First-principles data

formula; symmetry; system; functional; result
cubic SnZrBa2O6; Fm-3m, No. 225; +1% biaxial strain in the (001) plane; DFT (PBE); "theoretical density 6.378 g cm⁻³; ⟨d_NN⟩ 2.282 Å; shortest Zr–neighbor distance in the first coordination shell 2.097 Å; distance from Zr to its farthest first-shell neighbor 2.126 Å; out-of-plane strain normal to (001) -0.605 %"
cubic NbLaSn2O6; Fm-3m, No. 225; -; DFT (PBEsol); "theoretical density 6.000 g cm⁻³; ⟨d_NN⟩ 2.215 Å; unit cell dimension a 8.553 Å; average of the 12 shortest interatomic distances from the Sn site 3.029 Å"
monoclinic Hf3TeSSe4; Cm, No. 8; -; DFT (PBEsol); "theoretical density 7.376 g cm⁻³; ⟨d_NN⟩ 2.621 Å; unit cell dimension a 6.438 Å; lattice constant b 11.16 Å; c-axis length 6.339 Å; angle β between the conventional lattice vectors a and c 91.19 °"
Pd3TeO6; R3; -; DFT (PBEsol); "theoretical density 7.394 g cm⁻³; ⟨d_NN⟩ 2.043 Å; unit cell dimension a 5.285 Å; c-axis length 15.12 Å; average of the 6 shortest interatomic distances from the Pd site 2.142 Å"
Mg5Cd2O7; R-3m; -; DFT (PBEsol); "theoretical density 5.231 g cm⁻³; ⟨d_NN⟩ 2.150 Å; unit cell dimension a 3.067 Å; c-axis length 53.58 Å; average of the 6 shortest interatomic distances from the Cd site 2.328 Å"
YSc3AlInAs6; Pmm2; -; DFT (PBEsol); "theoretical density 5.378 g cm⁻³; ⟨d_NN⟩ 2.720 Å; unit cell dimension a 3.894 Å; lattice constant b 5.538 Å; c-axis length 11.67 Å; average of the 6 shortest interatomic distances from the As site 2.759 Å"
trigonal Se2MoO9; P-3m1, No. 164; -; DFT (PBE); "theoretical density 4.327 g cm⁻³; ⟨d_NN⟩ 1.826 Å; unit cell dimension a 5.241 Å; c-axis length 6.420 Å; average of the 6 shortest interatomic distances from the Se site 1.830 Å"
rhombohedral ordered Sb0.5P2.5Ga1.5Al0.5; R3m, No. 160; -; r2SCAN meta-GGA; "theoretical density 3.849 g cm⁻³; ⟨d_NN⟩ 2.385 Å; unit cell dimension a 3.861 Å; c-axis length 51.41 Å; average of the 4 shortest interatomic distances from the Sb site 2.758 Å"
cubic Al3BAs4; P-43m, No. 215; -; DFT (PBE); "theoretical density 3.875 g cm⁻³; ⟨d_NN⟩ 2.286 Å; unit cell dimension a 5.515 Å; mean first-shell distance at the As site 2.177 Å"
hexagonal In2ZnY2Li; P-6m2, No. 187; -; DFT (PBE); "theoretical density 5.669 g cm⁻³; ⟨d_NN⟩ 2.913 Å; unit cell dimension a 4.737 Å; c-axis length 7.231 Å; average of the 14 shortest interatomic distances from the Y site 3.327 Å"
ScBiO2Te; I4mm; -; DFT (PBE); "theoretical density 7.358 g cm⁻³; ⟨d_NN⟩ 2.426 Å; unit cell dimension a 3.867 Å; c-axis length 12.48 Å; average of the 22 shortest interatomic distances from the Te site 3.656 Å"
CuAl5; P4/mmm; -; DFT (PBE); "theoretical density 3.535 g cm⁻³; ⟨d_NN⟩ 2.733 Å; unit cell dimension a 2.853 Å; c-axis length 11.46 Å; average of the 12 shortest interatomic distances from the Cu site 2.700 Å"
L10 PdFe; -; spins alternating (100) planes; DFT (PBEsol); "theoretical density 10.16 g cm⁻³; ⟨d_NN⟩ 2.637 Å"
tetragonal Al2CoW; P4/mmm, No. 123; -; DFT (PBEsol); "theoretical density 9.359 g cm⁻³; ⟨d_NN⟩ 2.506 Å; unit cell dimension a 2.738 Å; c-axis length 7.022 Å; average of the 8 shortest interatomic distances from the W site 2.777 Å"
monoclinic VTi2HfSe8; P2/m, No. 10; -; DFT (PBEsol); "theoretical density 6.317 g cm⁻³; ⟨d_NN⟩ 2.510 Å; unit cell dimension a 5.585 Å; lattice constant b 3.499 Å; c-axis length 12.87 Å; angle β between the conventional lattice vectors a and c 90.31 °"
monoclinic NbTa2PC2; Pm, No. 6; -; DFT (PBEsol); "theoretical density 10.35 g cm⁻³; ⟨d_NN⟩ 2.189 Å; unit cell dimension a 5.495 Å; lattice constant b 3.016 Å; c-axis length 5.547 Å; angle β between the conventional lattice vectors a and c 117.2 °"